Q: What does DFT (LDA) give for Pb substituting for Tl in TlGeI3 (Pnma) (1 in 8)?
A: The energy of substitution is 1.4 eV.

Q: What does PET-OMat-S (machine-learned potential) give for the point defect Bi_Se in rock-salt MgSe (Fm-3m) (1 in 27)?
A: The energy of substitution is 3.7 eV.

Q: What does DFT (r2SCAN) give for substitutional Br on the As site in zinc-blende AlAs (F-43m) (1 in every 27 substituted) (remark: doubtful)?
A: The energy of substitution is 2.6 eV.

Task: estimate the MACE-MPA-0 (machine-learned potential) result for N substituting for O in CuAuO2 (P63/mmc) (1 in 16).
Answer: energy of substitution 2.6 eV